Calculated properties

Within PBEsol, Nb(Zn) (site 4 of 5) in 15R-ZnS (R3m, rhombohedral) (20% Nb doping) (remark: doubtful: the cell isn't fully relaxed) is found to have a total spin magnetic moment of the cell of 0.060 Bohr magnetons and a maximum spin magnetic moment on a single atom of 0.043 Bohr magnetons.

V(Na)⁰ (site 2 of 2) in Na2MnSnSe4 (I-4, tetragonal) (32 atoms/cell) was studied in PBEsol (remark: doubtful), where its total spin magnetic moment of the cell equals 0.130 Bohr magnetons and its maximum spin magnetic moment on a single atom equals 3.968 Bohr magnetons.

Within r2SCANh, Au(Si) in 2H-Si (1 out of 48) is found to have a total spin magnetic moment of the cell of 1 Bohr magnetons and a maximum spin magnetic moment on a single atom of 0.079 Bohr magnetons.

Y(Sr) in Ba2SrB2O6 (R-3m, rhombohedral) (1 out of 4) was studied in LDA (remark: doubtful), where its total spin magnetic moment of the cell equals 0.398 Bohr magnetons and its maximum spin magnetic moment on a single atom equals 0.007 Bohr magnetons.